Crystal & Symmetry & Case & Method & Remark & Result \\
\hline
TiNbRu$_2$ & P4/mmm, tetragonal & - & MACE-MPA-0 (machine-learned potential) & - & bulk modulus 221 GPa \\
Ta$_2$O$_5$ & I4/mmm, tetragonal & - & DFT-LDA & without LO-TO splitting & maximum zone-center phonon frequency (no LO-TO splitting) 1063 cm-1 \\
NiAs-type MnTe & - & +2.4% biaxial strain in the (0001) plane, other dimensions held & SCAN & - & magnetic moment 0.00 μ_B/atom \\
ZrMoSi & P$\bar{6}$2m, hexagonal & - & AM05 & - & density of states N(E) averaged over approximately E$_F$ ± 0.2 eV 1.054 states/eV per atom \\
Sr$_2$YCo$_{13}$B$_2$ & P6/mmm, hexagonal & - & GGA-PBE & - & a-axis length 5.126 Å; lattice parameter c 10.63 Å \\
BiVS4 & P-6m2 & - & PBE+D3(BJ) & - & heat of formation -0.32 eV per atom \\
Ba$_2$SrTi$_3$O$_9$ & Cmmm, orthorhombic & -2.4% uniaxial strain along [100] & r²SCAN & - & E$_{strain}$ 7.290 meV/atom; longitudinal stress in uniaxial tension (+) or compression (−) -7.600 GPa \\
TiAl3C3 & P63/mmc & +1% biaxial strain in the (0001) plane & GGA-PBE & - & out-of-plane strain ε$_⊥$ for the (0001) orientation -0.558 % \\